[optB88-vdW//rev-vdW-DF2] reaction Mo(CH2CHCH2)Cp(CO)2* → Mo(CH2CHCH)Cp(CO)2* + H* on Mo(110) precovered with 2.9 CH2CHCH2 per nm², 1.75 nm² surface supercell (remark: the same calculation in rev-vdW-DF2 missed its lab check on clean surfaces' barriers; the layer rearranges into a higher form than its reference, and a lower one may exist; the search may have missed a lower arrangement of the layer; only an estimate, as no saddle converged): transition-state energy referenced to the vapor-phase reactant = -2.08 eV, coverage-induced shift of the transition-state energy from its clean-surface value, both relative to the gas phase = 2.02 eV
[RPBE//rev-vdW-DF2] the reaction Ru(cymene)(chd)* → Ru(cymene)* + chd* on Ru(0001), chd: 1,3-cyclohexadiene, cymene: p-cymene (remark: the path may rise further; only an estimate, as no saddle converged): transition-state energy referenced to the vapor-phase reactant = 1.79 eV